First-principles data

Compound	Space group	Case	Method	Result
Ta3ZnC2	P63/mmc	B substituting for C, 1 in 16	r2SCAN	N(E) within ~0.4 eV of E_F 0.355 states/eV per atom
BaRuV₂O₈	No. 164	Sn incorporated on the vanadium sublattice, 1 of 6 replaced	r2SCAN	N(E) within ~0.4 eV of E_F 0.170 states/eV per atom; spin polarisation in the vicinity of the Fermi level -99.62 %; net spin magnetic moment per cell 7 μB; maximum spin magnetic moment on a single atom 1.377 μB
Ta₂WAl	No. 123	neutral Ta-on-Al antisite, 32-atom simulation cell	PBEsol	N(E) within ~0.4 eV of E_F 0.608 states/eV per atom
Y₃AuZn₂Al₂Ga	No. 38	-	BEEF-vdW	N(E) within ~0.4 eV of E_F 0.515 states/eV per atom; mixing energy relative to Y₃AuZn₂Al₃ and Y₃AuZn₂Ga₃ in the P6̄2m structure -2.350 meV/atom
Sn₂GeTe₄	No. 2	neutral Ge vacancy, 35-atom simulation cell	PBEsol	N(E) within ~0.4 eV of E_F 0.417 states/eV per atom
ordered PdTe₀.₅SeS₀.₅	No. 4	-	r2SCAN	N(E) within ~0.4 eV of E_F 0.340 states/eV per atom
VWIr₂	No. 123	neutral Ir vacancy, 32-atom simulation cell	HSE06	N(E) within ~0.4 eV of E_F 0.554 states/eV per atom
EuFe4Al8	I4/mmm	neutral Al vacancy (10-fold site), 26-atom cell	HSE06	N(E) within ~0.4 eV of E_F 0.287 states/eV per atom; spin polarisation in the vicinity of the Fermi level -11.31 %; net spin magnetic moment per cell 33.63 μB; maximum spin magnetic moment on a single atom 6.825 μB
CuSnSb	No. 156	neutral Sn vacancy, 27-atom simulation cell	r2SCAN	N(E) within ~0.4 eV of E_F 0.356 states/eV per atom
La₅Ir₂Sb	No. 69	-	rev-vdW-DF2	N(E) within ~0.4 eV of E_F 0.903 states/eV per atom
Ti₅VAu₂	No. 115	neutral Au-on-vanadium antisite, 32-atom simulation cell	r2SCAN	N(E) within ~0.4 eV of E_F 0.937 states/eV per atom
Ni₂GaO₄	No. 141	Al incorporated on the Ga sublattice, 1 of 4 replaced	HSE06	N(E) within ~0.4 eV of E_F 0.172 states/eV per atom; spin polarisation in the vicinity of the Fermi level 100 %; net spin magnetic moment per cell 12 μB; maximum spin magnetic moment on a single atom 1.536 μB
BaAl₂Ge₂	No. 69	-	HSE06	N(E) within ~0.4 eV of E_F 0.169 states/eV per atom
Y₂HfP₃	No. 139	-	TPSS	N(E) within ~0.4 eV of E_F 0.263 states/eV per atom
Y3CoAl3Sn2	P31m	-	HSE06	N(E) within ~0.4 eV of E_F 0.255 states/eV per atom
TaZn₂Ga₄	No. 139	neutral Ga self-interstitial, 28-atom simulation cell	r2SCAN+D3(BJ)-ATM	N(E) within ~0.4 eV of E_F 0.329 states/eV per atom